Simulation summary

At the HSE06+D3 level, C$_{6}$H$_{16}$Al$_{2}$Cl$_{4}$N$_{2}$ (space group P$\bar{1}$) (-0.5% [010] uniaxial strain) shows a longest distance from Cl to its first shell of neighbours of 2.114 Å.